First-principles data

Y5Mo2C7 (Cmmm) / DFT-r2SCAN / average QTAIM atomic volume of Y 14.3 Å³ / average QTAIM atomic volume of Mo 17.3 Å³ / average QTAIM atomic volume of C 14.0 Å³
CaCu6Ga4 (P-6m2) / DFT-r2SCAN / plasma frequency 5.84 eV / square root of the mean-square Fermi velocity 7.51 ×10⁵ m/s / product of resistivity and mean free path 11.7 ×10⁻¹⁶ Ω m² / lowest plasma frequency ωp 5.27 eV / largest principal value of ωp 6.85 eV / resistivity scaling figure of merit ρλ for the best axis 9.07 ×10⁻¹⁶ Ω m²